{"compound": "AlCl₃ on Ir(111) with one fcc-hollow O per four surface Ir atoms in a (2×2) arrangement", "system": "adsorbed as the whole molecule, 0.98 per square nanometre", "method": "r²SCAN+rVV10", "minimum Cl-Ir distance between adsorbate Cl and surface Ir [Å]": 2.44, "minimum Al-O distance between adsorbate Al and surface O [Å]": 1.80, "largest Al-Cl bond length change, adsorbed minus free molecule [Å]": 0.196}